| compound | symmetry | system | functional | remark | result |
|---|---|---|---|---|---|
| titanium disilicide (TiSi2) | #70 | In substitutional on Si, rich conditions defined by equilibrium with the elemental solids or by vacancy formation energies falling to zero, other intermetallic or compound phases disregarded | PBEsol on r2SCAN geometries | not checked against measurements | solution energy (Ti-rich, In from bulk In) 0.96 eV; solution energy (Si-rich, In from bulk In) 1.96 eV |
| 5-layer stack of InSe in AbbA CaaC AbbA CaaC AbbA stacking | - | sites labeled bottom to top, uppercase for anions and lowercase for cations | HSE06 on r2SCAN+rVV10 geometries | not checked against measurements | calculated band gap 1.4 eV |
| gaseous RhCl2(NH2) | - | name: amidodichlororhodium | binary-encounter-Bethe (BEB) theory on Hartree-Fock orbitals with an ωB97M-V threshold | not checked against measurements; Hartree-Fock's electronic state may differ from DFT's; a ground state's spin is unsure | total electron-impact ionization cross section at 10 eV 0.0803 Å²; total electron-impact ionization cross section at 12 eV 0.402 Å²; total electron-impact ionization cross section at 15 eV 1.86 Å²; total electron-impact ionization cross section at 20 eV 4.81 Å²; total electron-impact ionization cross section at 30 eV 8.91 Å²; total electron-impact ionization cross section at 50 eV 12.4 Å² |
| amorphous In-Ga-Zn-O (In:Ga:Zn = 10:1:1) | - | O atom (bonded to 3 In and 1 Zn at 2.09 to 2.31 Å), undefected host, quenched structure no. 4 | r²SCAN | such values missed their lab check; a learned potential made the glass | quadrupole coupling C_Q of ¹⁷O 3.22 MHz; field-gradient asymmetry η 0.06 |
| gaseous bis(ethylcyclopentadienyl)ruthenium (Ru(EtCp)2) | - | C atom (bonded to 2 H and 2 C; one of 2 alike), molecule in vacuo | r2SCAN ΔSCF on r2SCAN+rVV10 geometries | its lab check passed, but lacked some of these elements | core-level C 1s binding energy (from the vacuum level, calibrated to one measured line) 290.43 eV; core-level C 1s binding-energy shift (relative to C bonded to 4 H in gaseous CH4) -0.41 eV; initial-state part of the C 1s shift (relative to C bonded to 4 H in gaseous CH4) 0.66 eV; final-state (screening) part of the C 1s shift (relative to C bonded to 4 H in gaseous CH4) -1.07 eV |
| AlH(CH3)2Br* → AlH(CH3)Br* + CH3* on Al-terminated Al3Ti(110) | - | - | harmonic transition-state theory on optB88-vdW//rev-vdW-DF2 | the same calculation in rev-vdW-DF2 missed its lab check on barriers; the saddle is mainly another motion than the bond's breaking | log10 of the forward rate constant in s⁻¹ (200 °C) 9.9; log10 of the forward rate constant in s⁻¹ (300 °C) 10.3; log10 of the forward rate constant in s⁻¹ (400 °C) 10.7; log10 of the backward rate constant in s⁻¹ (300 °C, per site at unit coverages) 8.2 |
| amorphous TiO2 film surface with an areal OH density of 4.1/nm² | - | reaction [C5H5N]H* + HfCl4 → [C5H5N]HfCl3* + HCl at a full inhibitor layer of pyridine (bound by pyridine + H* → C5H6N*; 1.4 per nm²), A = 1.46 nm², P = 10 Pa | transition-state theory on optB88-vdW//r2SCAN+rVV10 | not checked against measurements; a lower path may exist; an unconfirmed saddle; one patch of a glass that a learned potential made; the reference layer relaxed to a lower form; with estimated vibrations | log10 of the net rate per site in s⁻¹, ignoring competing reactions (150 °C) -5.6; log10 of the net rate per site in s⁻¹, ignoring competing reactions (250 °C) -2.0; log10 of the net rate per site in s⁻¹, ignoring competing reactions (350 °C) -0.3 |
| oxygen interstitial defect in amorphous In-Ga-Zn oxide of metal composition In:Ga:Zn = 2:3:1 | - | at a site where it rests at charge 0 as a peroxide ion, with O bonded to Ga at 2.06 Å, Ga at 2.24 Å, In at 2.28 Å, and O bonded to In at 2.19 Å, In at 2.45 Å | r²SCAN | a learned potential made the glass; not checked against measurements, and a related check on crystals missed; one site in one model | transition level above valence band (0/-2) 1.11 eV |
| the aqueous conversion of [NbO(C2O4)(OH)2(H2O)]⁻ (distorted octahedral, singlet, ligand bound by 2 carboxyl O) to [NbO(C2O4)(OH)2]⁻ (square pyramidal, singlet, ligand bound by 2 carboxyl O) | - | balanced by liquid water; ligand, in any protonation state: oxalate | ωB97M-V/SMD//B3LYP-D4 with no outer waters | not checked against measurements | standard Gibbs energy change at 25 °C 7.4 kJ/mol |
| H-passivated Si(001)-2×1, except at the reaction site, with a single Ga atom in the closest non-bonded top-layer site of the same type | - | reaction SiH2Cl2(g) → SiH2Cl* + Cl* (dissociative adsorption) at the two atoms of one dimer (bare Si and bare Si), no H on Ga, 2.36 nm² surface cell | transition-state theory on HSE06-D3(BJ)//r2SCAN+rVV10 | r2SCAN+rVV10 missed its lab check on barriers | log10 of the rate of crossing the barrier in s⁻¹ (from the gas at 1 Torr, per free site, 600 °C) 4.0; log10 of the rate of crossing the barrier in s⁻¹ (from the gas at 1 Torr, per free site, 800 °C) 3.5; log10 of the rate of crossing the barrier in s⁻¹ (from the gas at 1 Torr, per free site, 1000 °C) 3.3; log10 of the rate constant of crossing the barrier in s⁻¹ (from the adsorbed state, 400 °C) 11.1; log10 of the rate constant of crossing the barrier in s⁻¹ (from the adsorbed state, 600 °C) 11.3; log10 of the rate constant of crossing the barrier in s⁻¹ (from the adsorbed state, 800 °C) 11.4 |
| the gas-phase reaction WO2F2 + H2 → WO2HF + HF | - | - | ωB97M-V//PBE0-D3(BJ) | not checked against measurements | reaction enthalpy at 298 K 111.9 kJ/mol; Gibbs energy of reaction at 298 K and 1 bar 103 kJ/mol; Gibbs energy of reaction at 500 K and 1 bar 97 kJ/mol; Gibbs energy of reaction at 700 K and 1 bar 92 kJ/mol |
| bare Ru(0001) | - | tetrakis(dimethylamido)hafnium adsorbed on a full inhibitor layer of trimethylamine (bound by NMe3 → C3H8N* + ½ H2; 3.2 per nm²), less one molecule per cell,, 1.57 nm² cell | r2SCAN+rVV10 | - | shortest distance from the molecule's H to the surface's Ru 2.32 Å; height of the precursor's Hf above the undisturbed layer's top heavy atom 2.7 Å; net Bader charge of the adsorbed molecule -0.04 e |
| sodium–cesium neutral-atom pair in isolation | - | lowest-lying state found, measured from the free-atom dissociation limit | scalar-relativistic MP2 | not checked against measurements | interaction energy (0.6 Å apart) 685.7 eV; interaction energy (0.7 Å apart) 425.4 eV; interaction energy (0.8 Å apart) 263.9 eV; interaction energy (0.9 Å apart) 166.9 eV; interaction energy (1 Å apart) 109.5 eV; interaction energy (1.1 Å apart) 74.86 eV |
| CrB-type scandium monosilicide | - | - | r2SCAN+rVV10//rev-vdW-DF2 | counts from a magnetic state of an element, which rev-vdW-DF2 finds nonmagnetic | energy of formation -0.9 eV per atom |
| gas-phase reaction Rh(iPr-amd)(chd) + NH3 → Rh(NH2)(chd) + HiPr-amd | - | chd: 1,3-cyclohexadiene, iPr-amd: N,N'-diisopropylacetamidinato | ωB97M-V//PBE0-D3(BJ) | not checked against measurements; the saddle lies below the separated products; the barrier from the reactants' complex may be much higher | activation enthalpy at 298 K (one step, from separated reactants) 12.2 kJ/mol; Gibbs energy of activation at 298 K and 1 bar (one step, from separated reactants) 64 kJ/mol; Gibbs energy of activation at 500 K and 1 bar (one step, from separated reactants) 98 kJ/mol; Gibbs energy of activation at 700 K and 1 bar (one step, from separated reactants) 131 kJ/mol |
| bcc Mo(110) / Pd3Si-terminated Fe2P-type Pd2Si(0001) junction | - | layers listed bottom to top, 21:4 commensurate supercell, up to 1.6% strain, close-packed directions misaligned by 14° between successive crystals | PBEsol + Landauer transport | the same calculation in r2SCAN missed its lab check on sharp joins of pure metals; an idealized interface; may not be converged | specific resistance 2.37 fΩ m²; mean electron reflection probability (incident from the lower Mo) 78.3 %; mean electron reflection probability (incident from the upper Pd2Si) 46.0 %; Landauer conductance per area 0.2622 ×10¹⁵ S/m² |
| slab model of the orthorhombic Pca21 ZrO2 (001) surface (free-standing, 6 cation layers) | - | polar c axis, 1 O replaced by 2 F apiece on each surface per 27 Å² cell, faces labeled by the as-cut polarization | HSE06 on r2SCAN+rVV10 geometries | not checked against measurements; the film left that phase as it relaxed, and what it became depends on the search | excess energy per surface area (mean of both faces, relative to the crystal and free HF and H2O at 0 K) -0.304 J/m²; energy relative to the bulk monoclinic (P21/c) phase and free HF and H2O at 0 K -21.7 meV per cation; vacuum level at the polarization's positive face minus that at its negative face 0.00 eV |
| gaseous IrCp(py) | - | name: (cyclopentadienyl)(pyridine)iridium | ωB97X-D3(BJ) | - | shortest Ir-C distance (center to ligand) 2.185 Å; longest Ir-C distance (center to ligand) 2.280 Å; Ir-N distance 3.021 Å; Cp-Ir-N angle 144 degrees |
| diamond cubic elemental silicon | - | Al–vacancy pair, charge -2, spin 1/2, about C2h symmetry, nucleus: Si with 4 Si at 2.35 to 2.36 Å, 3.97 Å from the atom with the most spin, mean of 4 alike | HSE | the isotropic part lacks core polarization | isotropic ²⁹Si hyperfine coupling a -7.62 MHz; axial ²⁹Si hyperfine coupling b (A∥ = a + 2b) -2.06 MHz |
| dissociation of adsorbed Al(CH3)3I into adsorbed Al(CH3)3 and I on the Al/Sc-terminated Al3Sc(111) surface | - | - | harmonic transition-state theory on rev-vdW-DF2 | this method missed its lab check on barriers; an adsorbate has partly split | log10 of the forward rate constant in s⁻¹ (200 °C) 11.1; log10 of the forward rate constant in s⁻¹ (300 °C) 11.2; log10 of the forward rate constant in s⁻¹ (400 °C) 11.4 |
| AlN(10-10), with one NH2 on each top Al and one H on each top N | - | etch step *Al + *NH2 + HF(g) + HF(g) → *Al-F + HF(g) + NH3(g) (HF turning NH2 into NH3, with a second HF as the proton's relay), 0.93 nm² cell | HSE06-D3(BJ)//r2SCAN+rVV10 | not checked against measurements; a higher saddle may lie on the way; the saddle covers only a later part of the step | activation barrier (from the start of the path) 0.56 eV; transition-state energy (relative to the separated reactants) -1.27 eV; overall barrier (largest rise from any state to a later one, desorption included) 0.56 eV |
| Cl_O in amorphous Ga-Zn oxide (Ga:Zn = 2:1) | - | O site, d(O–Ga) = 1.85, 2.03 Å and d(O–Zn) = 2.12, 2.15 Å in the pristine structure | r²SCAN | a learned potential made the glass; not checked against measurements; one site in one model | reaction energy of filling the O vacancy (negative if favourable) (from ½Cl2, charge 0 when empty and +1 when filled, Fermi level at the conduction band minimum) -2.28 eV; reaction energy of filling the O vacancy (negative if favourable) (from ½Cl2, charge +2 when empty and +1 when filled, Fermi level at the conduction band minimum) -2.49 eV |
| O adsorbed on clean Pt(111), coverage 30.0 nm⁻² | - | 0.80 nm² supercell | r2SCAN+rVV10 | a rebuilt layer, which a real surface needn't reach; r2SCAN+rVV10's magnetism here may be an artefact | mean Bader charge before the modification (surface Pt bonded to 1 O of the added atoms) 0.04 e; mean Bader charge after the modification (surface Pt bonded to 1 O of the added atoms) 0.33 e; mean length of the intact back bonds to Pt before the modification (surface Pt bonded to 1 O of the added atoms) 2.772 Å; mean length of the intact back bonds to Pt after the modification (surface Pt bonded to 1 O of the added atoms) 2.819 Å |
| amorphous WO3 slab with a surface OH density of 4.1 per nm², modeling the native oxide on tungsten | - | reaction O-H* + HfCp(NMe2)3 → O-Hf(C5H5)(NMe2)2* + HNMe2 (HfCp(NMe2)3 = (cyclopentadienyl)tris(dimethylamido)hafnium), A = 1.46 nm², P = 10 Pa | transition-state theory on HSE06-D3(BJ)//r2SCAN+rVV10 | not checked against measurements; an upper limit; one patch of a glass that a learned potential made | Arrhenius activation energy of desorption of the gaseous product (250 °C) 0.65 eV; log10 of the rate constant of desorption of the gaseous product in s⁻¹ (250 °C) 12.3 |